First-principles data

[r2SCAN+rVV10] amorphous SiO2 with 4.1 OH/nm², reaction O-H* + Hf(OtBu)4 → O-Hf(OtBu)3* + tBuOH (Hf(OtBu)4 = tetrakis(tert-butoxo)hafnium) at a full inhibitor layer of bis(dimethylamino)dimethylsilane (bound by SiMe2(NMe2)2 + H* → SiC4H12N* + C2H7N; 2.1 per nm²), less one molecule per cell,, 1.45 nm² cell (remark: not checked against measurements; crowded by its periodic images; one patch of a glass that a learned potential made; the reference layer relaxed to a lower form; the slab has a lower form): transition-state energy relative to the adsorbed state = 0.58 eV
[HSE06-D3(BJ)//r2SCAN+rVV10] Si(100)-(2×1), with one H on each dimer atom, reaction aniline → NHPh* + H* (by N-H scission, opening one of the surface's Si-Si bonds), 1.18 nm² cell (remark: r2SCAN+rVV10 missed its lab check on barriers; the saddle covers only part of the step): transition-state energy relative to the adsorbed state = 1.02 eV, saddle-point energy relative to the isolated reactants = 0.54 eV
[r2SCAN+rVV10] β-Si3N4 (0001) slab with 6.0 surface NH2 and 6.0 surface NH per square nanometer, etch step (*N)2SiF2 + H2(g) → (*N)SiHF2 + *NH (H2 breaking the Si-N back bond; once the site has reacted with 1 HF; the site also has a dative bond to *NH2), 1.50 nm² cell (remark: this method missed its lab check on barriers): intrinsic barrier from the adsorbed state = 1.70 eV, ΔETS (relative to the separated reactants) = 1.61 eV
[r2SCAN+rVV10] otherwise H-terminated Si(110), reaction AsH3(g) → AsH2* + H* (dissociative adsorption; AsH2 goes to the Si atom and H to the Ge atom) at two bonded surface atoms (bare Si and bare Ge), 1.25 nm² cell (remark: this method missed its lab check on barriers): forward reaction barrier from the adsorbed state = 0.55 eV, energy of the transition state above the separated reactants = -0.26 eV, reverse barrier = 1.88 eV